{"formula": "Ti2CN", "sg": "R-3m", "case": "at 10 GPa", "xc": "r2SCAN+rVV10", "DOS within ~0.2 eV of EF [states/eV per atom]": 0.305, "average electron speed at the Fermi level [10⁵ m/s]": 6.483}
{"formula": "ReSeTe", "case": "2D form", "xc": "DFT (PBEsol)", "DOS within ~0.2 eV of EF [states/eV per atom]": 0.293}